| crystal | space group | case | functional | result |
|---|---|---|---|---|
| TiReSe4 | Cmmm | - | DFT-LDA | density of states within about 0.2 eV of the Fermi level 0.893 states/eV per atom |
| TiV2TaC4 | P2/m | - | DFT (PBEsol) | density of states within about 0.2 eV of the Fermi level 0.439 states/eV per atom |
| Mn3Fe3Pt2Ni2 | P4mm | - | HSE03 | density of states within about 0.2 eV of the Fermi level 0.354 states/eV per atom; spin polarisation near the Fermi level -34.84 %; largest spin moment on one atom 4.078 μB |
| Au2Mg2Ba | I4/mmm | +1.5% uniaxial strain parallel to [001] | r2SCAN meta-GGA | density of states within about 0.2 eV of the Fermi level 0.432 states/eV per atom; energy relative to the unstrained cell 0.637 meV/atom; uniaxial stress, positive in tension 0.633 GPa |